Calculated properties

pristine (100) surface of TiN, reaction Ru(EtCp)2 → C14H17Ru* + H* (by C-H scission, on the surface's metal atoms; Ru(EtCp)2 = bis(ethylcyclopentadienyl)ruthenium) at a full inhibitor layer of pivalic acid (bound by tBuCOOH → C5H9O2* + ½ H2; 3.9 per nm²), 1.78 nm² periodic slab, gas held at 10 Pa
functional: transition-state theory on rev-vdW-DF2//r²SCAN+rVV10
remark: not checked against measurements; from a constrained structure, not a true saddle; its electronic state is in doubt; the final products' energy is unknown; the reference layer relaxed to a lower form; with estimated vibrations
log10(r_net / s⁻¹) per site at 150 °C, competing reactions neglected: -32.3
log10(r_net / s⁻¹) per site at 250 °C, competing reactions neglected: -26.3
log10(r_net / s⁻¹) per site at 350 °C, competing reactions neglected: -22.2

amorphous Al2O3 with 7.2 OH per nm², carrying the product of Mo(cht)(CO)3 → Mo(cht)(CO)2* + CO, reaction Mo(cht)(CO)2* + H2 → Mo(cht)(CO)(H2)* + CO, 1.11 nm² periodic slab, gas held at 10 Pa
functional: transition-state theory on HSE06-D3(BJ)//r²SCAN+rVV10
remark: not checked against measurements; one patch of a glass that a learned potential made; the ligand could probably leave far faster unaided; the slab has a lower form
log10(r_net / s⁻¹) per site at 150 °C, competing reactions neglected: -15.3
log10(r_net / s⁻¹) per site at 250 °C, competing reactions neglected: -11.4
log10(r_net / s⁻¹) per site at 350 °C, competing reactions neglected: -8.7
log10(r_net / s⁻¹) per site at 450 °C, competing reactions neglected: -6.7

bare Mo(110) slab, reaction [C2H5S]* + MoCl5 → Cl* + [C2H5S]MoCl4 at a full inhibitor layer of ethanethiol (bound by EtSH → C2H5S* + ½ H2; 5.9 per nm²), 1.54 nm² periodic slab, gas held at 10 Pa
functional: transition-state theory on r²SCAN+rVV10
remark: not checked against measurements; each molecule is taken to wait as the bound ion; from a constrained structure, not a true saddle; the adsorbed precursor is ionized, so this holds only at about one per cell; the products lie above the transition state; the top may be a constrained point on the way into the layer; with estimated vibrations
log10(r_net / s⁻¹) per site at 250 °C, competing reactions neglected: -4.9
log10(r_net / s⁻¹) per site at 400 °C, competing reactions neglected: -0.3
log10(r_net / s⁻¹) per site at 550 °C, competing reactions neglected: 2.1

bare W(110), reaction Ta(NtBu)(NMe2)3 → Ta(NtBu)(NMe2)2* + NMe2* (Ta(NtBu)(NMe2)3 = (tert-butylimido)tris(dimethylamido)tantalum) at a full inhibitor layer of butanethiol (bound by BuSH → C4H9* + S* + ½ H2; 2.7 per nm²), 1.48 nm² cell, gas at 10 Pa
functional: transition-state theory on optB88-vdW//r²SCAN+rVV10
remark: not checked against measurements; the inhibitors move aside, over an unknown barrier; the product can fall back, so it assumes a further step that takes 1 s; with estimated vibrations
log10(r_net / s⁻¹) per site at 150 °C, competing reactions neglected: -7.9
log10(r_net / s⁻¹) per site at 250 °C, competing reactions neglected: -10.1
log10(r_net / s⁻¹) per site at 350 °C, competing reactions neglected: -11.5

amorphous SiO₂ with 4.1×10¹⁴ OH/cm², reaction C11H19O2* + H* → Hthd at a full inhibitor layer of 2,2,6,6-tetramethyl-3,5-heptanedione (enol) (bound by Hthd + OH* → C11H19O2* + H2O; 1.4 per nm²), lateral cell area: 1.45 nm²
functional: transition-state theory on r²SCAN+rVV10
remark: this method missed its lab check on layers' densities and losses; one patch of a glass that a learned potential made; the loss may only thin the layer; the reference surface relaxed to a lower form; the slab has a lower form
log10(r_net / s⁻¹) per site at 150 °C, competing reactions neglected: -21.0
log10(r_net / s⁻¹) per site at 250 °C, competing reactions neglected: -13.5
log10(r_net / s⁻¹) per site at 350 °C, competing reactions neglected: -8.4
log10(r_net / s⁻¹) per site at 450 °C, competing reactions neglected: -4.8

bare Ru(0001) slab, reaction AlCl3 → AlCl2* + Cl* at a full inhibitor layer of aniline (bound by aniline → C6H6N* + ½ H2; 1.9 per nm²), 1.57 nm² periodic slab, gas held at 10 Pa
functional: transition-state theory on r²SCAN+rVV10
remark: not checked against measurements; an unconfirmed saddle; with estimated vibrations
log10(r_net / s⁻¹) per site at 150 °C, competing reactions neglected: 4.3
log10(r_net / s⁻¹) per site at 250 °C, competing reactions neglected: 4.3
log10(r_net / s⁻¹) per site at 350 °C, competing reactions neglected: 4.3

NH₂/NH-terminated amorphous Si₃N₄ (4.3 NH₂/nm², 4.3 NH/nm²), reaction N-H* + Ti(NMe2)4 → N-Ti(NMe2)3* + HNMe2 (Ti(NMe2)4 = tetrakis(dimethylamido)titanium) at a full inhibitor layer of acetic acid (bound by AcOH + NH2* → C2H3O2* + NH3; 4.3 per nm²), less one molecule per cell,, 1.16 nm² periodic slab, gas held at 10 Pa
functional: transition-state theory on rev-vdW-DF2//r²SCAN+rVV10
remark: not checked against measurements; from a constrained structure, not a true saddle; its edge-sharing tetrahedra may be unusually reactive; one patch of a glass that a learned potential made; the slab has a lower form; with estimated vibrations
log10(r_net / s⁻¹) per site at 150 °C, competing reactions neglected: -7.2
log10(r_net / s⁻¹) per site at 250 °C, competing reactions neglected: -6.6
log10(r_net / s⁻¹) per site at 350 °C, competing reactions neglected: -6.2

amorphous HfO2 with 6.7 OH per nm², reaction O-H* + HfCpCl3 → O-Hf(C5H5)Cl2* + HCl (HfCpCl3 = trichloro(cyclopentadienyl)hafnium) at a full inhibitor layer of bis(dimethylamino)dimethylsilane (bound by SiMe2(NMe2)2 + H* → SiC4H12N* + C2H7N; 1.7 per nm²), less one molecule per cell,, 1.19 nm² cell, gas at 10 Pa
functional: transition-state theory on r²SCAN+rVV10
remark: not checked against measurements; from a constrained structure, not a true saddle; one patch of a glass that a learned potential made; the separated products may be too high; with estimated vibrations
log10(r_net / s⁻¹) per site at 150 °C, competing reactions neglected: 4.1
log10(r_net / s⁻¹) per site at 250 °C, competing reactions neglected: 4.0
log10(r_net / s⁻¹) per site at 350 °C, competing reactions neglected: 3.5

bare Cu(111) slab, reaction MoO2Cl2 → MoO2Cl* + Cl* at a full inhibitor layer of butylphosphonic acid (bound by BuPO3H2 → PC4H10O3* + ½ H2; 5.4 per nm²), 1.48 nm² periodic slab, gas held at 10 Pa
functional: transition-state theory on rev-vdW-DF2//r²SCAN+rVV10
remark: not checked against measurements; from a constrained structure, not a true saddle; includes a rearrangement of the surface; the inhibitors move aside, over an unknown barrier; the product can fall back, so it assumes a further step that takes 1 s; the top may be a constrained point on the way into the layer; with estimated vibrations
log10(r_net / s⁻¹) per site at 250 °C, competing reactions neglected: -22.2
log10(r_net / s⁻¹) per site at 400 °C, competing reactions neglected: -20.1
log10(r_net / s⁻¹) per site at 550 °C, competing reactions neglected: -18.8

hydroxylated monoclinic ZrO2(-111), with 4.5 bridging OH per nm², reaction [C4H9S]* + Ru(EtCp)2 → EtCp* + [C4H9S]Ru(EtCp) (Ru(EtCp)2 = bis(ethylcyclopentadienyl)ruthenium) at a full inhibitor layer of butanethiol (bound by BuSH + OH* → C4H9S* + H2O; 3.0 per nm²), 1.33 nm² cell, gas at 10 Pa
functional: transition-state theory on ωB97M-V//r²SCAN+rVV10
remark: not checked against measurements; no saddle was found; the products lie above the transition state; with estimated vibrations
log10(r_net / s⁻¹) per site at 150 °C, competing reactions neglected: -36.1
log10(r_net / s⁻¹) per site at 250 °C, competing reactions neglected: -28.4
log10(r_net / s⁻¹) per site at 350 °C, competing reactions neglected: -23.1

amorphous TiO₂ with 4.1×10¹⁴ OH/cm², reaction OH* + Hacac → acac* + H2O (Hacac = acetylacetone (enol)), 1.46 nm² periodic slab, gas held at 10 Pa
functional: transition-state theory on ωB97M-V//r²SCAN+rVV10
remark: r2SCAN+rVV10 missed its lab check on sticking probabilities; one patch of a glass that a learned potential made; with estimated vibrations
log10(r_net / s⁻¹) per site at 150 °C, competing reactions neglected: 2.1
log10(r_net / s⁻¹) per site at 250 °C, competing reactions neglected: 2.2
log10(r_net / s⁻¹) per site at 350 °C, competing reactions neglected: 2.1
log10(r_net / s⁻¹) per site at 450 °C, competing reactions neglected: 2.1

AlN(0001) with every outermost Al atom capped, 75% by NH₂ and 25% by NH₃, reaction N-H* + RuCp2 → N-Ru(C5H5)* + CpH (RuCp2 = bis(cyclopentadienyl)ruthenium), 1.00 nm² periodic slab, gas held at 10 Pa
functional: transition-state theory on optB88-vdW//r²SCAN+rVV10
remark: r2SCAN+rVV10 missed its lab check on sticking probabilities; the polar slab has an unscreened field
log10(r_net / s⁻¹) per site at 150 °C, competing reactions neglected: -32.2
log10(r_net / s⁻¹) per site at 250 °C, competing reactions neglected: -25.9
log10(r_net / s⁻¹) per site at 350 °C, competing reactions neglected: -21.7
log10(r_net / s⁻¹) per site at 450 °C, competing reactions neglected: -18.6

wurtzite CoO(0001) with 5.7 bridging OH per nm² (a model of native cobalt oxide), reaction C2H3O2* + H2 → AcOH + H* at a full inhibitor layer of acetic acid (bound by AcOH + OH* → C2H3O2* + H2O; 5.7 per nm²), 1.40 nm² periodic slab, gas held at 10 Pa
functional: transition-state theory on HSE06-D3(BJ)//r²SCAN+rVV10
remark: r2SCAN+rVV10 missed its lab check on layers' densities and losses; a higher saddle may lie on the way; the saddle may be that of another motion; the top comes before the co-reactant splits
log10(r_net / s⁻¹) per site at 150 °C, competing reactions neglected: -16.8
log10(r_net / s⁻¹) per site at 250 °C, competing reactions neglected: -12.1
log10(r_net / s⁻¹) per site at 350 °C, competing reactions neglected: -8.9
log10(r_net / s⁻¹) per site at 450 °C, competing reactions neglected: -6.6

Si(100)-(2×1), with one H on each dimer atom, reaction Si-H* + Hf(NEtMe)4 → Si-Hf(NEtMe)3* + HNEtMe (Hf(NEtMe)4 = tetrakis(ethylmethylamido)hafnium), 1.18 nm² cell, gas at 10 Pa
functional: transition-state theory on r²SCAN+rVV10
remark: this method missed its lab check on sticking probabilities; crowded by its periodic images
log10(r_net / s⁻¹) per site at 150 °C, competing reactions neglected: -2.3
log10(r_net / s⁻¹) per site at 250 °C, competing reactions neglected: -2.8
log10(r_net / s⁻¹) per site at 350 °C, competing reactions neglected: -3.1
log10(r_net / s⁻¹) per site at 450 °C, competing reactions neglected: -3.3

amorphous InGaZnO4 with 6.9 OH per nm², reaction [C4H9S]* + Ru(EtCp)2 → EtCp* + [C4H9S]Ru(EtCp) (Ru(EtCp)2 = bis(ethylcyclopentadienyl)ruthenium) at a full inhibitor layer of butanethiol (bound by BuSH + OH* → C4H9S* + H2O; 5.2 per nm²), 1.16 nm² cell, gas at 10 Pa
functional: transition-state theory on r²SCAN+rVV10
remark: not checked against measurements; from a constrained structure, not a true saddle; one patch of a glass that a learned potential made; the final products' energy is unknown; the slab has a lower form; with estimated vibrations
log10(r_net / s⁻¹) per site at 150 °C, competing reactions neglected: -35.2
log10(r_net / s⁻¹) per site at 250 °C, competing reactions neglected: -28.8
log10(r_net / s⁻¹) per site at 350 °C, competing reactions neglected: -24.4